First-principles data

Task: estimate the GGA-PBEsol result for Ti4AgC3 (P63/mmc).
Answer: bulk modulus K 175 GPa

Q: What does PET-OMat-S (machine-learned potential) give for a (1 0 0) slab of Cu2GeS2Te (#44) (7.8 Å film)?
A: The surface energy γ is 0.29 J m-2.

Q: What does r2SCAN meta-GGA give for Hg2Mg7ZnSe2Te8 (#8) (remark: doubtful: it includes the strain energy of another functional's geometry)?
A: The alloy formation enthalpy from the R3m parent compounds HgZn4SeTe4 and HgMg4SeTe4 is 1.065 meV/atom.

Task: estimate the r2SCAN meta-GGA result for NaMn3O6 (C2/m) (remark: doubtful: the run may have ended in a false, metastable or unconverged electronic or spin state).
Answer: computed band gap Eg 0.00 eV

Q: What does PBEsol+DMFT give for Ti2Mn2VFeAl2 (P-4m2)?
A: The max. long-lived d moment (PM state) is 2.212 Bohr magnetons and the largest instantaneous d-electron local moment is 2.777 Bohr magnetons.

Task: estimate the GGA-PBEsol result for Hf substituting for Sc in Sc4RuIr3 (I4/mmm) (1 in 16).
Answer: N(E) within ~0.4 eV of EF 0.263 states/eV per atom

Q: What does r2SCAN meta-GGA give for Co_Ni (site 1 of 2) in Ni3AgAl4 (#123) (1 in 12)?
A: The N(E) within ~0.4 eV of EF is 0.384 states/eV per atom.

Q: What does r2SCAN meta-GGA give for a (0 0 1) slab of SrPd4Si2 (#136) (3.8 Å film)?
A: The computed band gap Eg is 0.00 eV.